{"compound": "4H-SiC", "system": "iridium-for-carbon substitution, 4H polytype, quasi-cubic (k) C site, charge -1, Ir relaxed off the site, no free-carrier scattering, 1e20 defects/cm³, averaged over directions", "method": "PBEsol (partly with r2SCAN force constants) + T-matrix and Boltzmann transport", "remark": "the same calculation in r2SCAN missed its lab check on dopants that give free carriers; from a small supercell, whose images affect the defect strongly", "lattice thermal conductivity κL at room temperature in the mass-only approximation for defect scattering [W/m·K]": 125}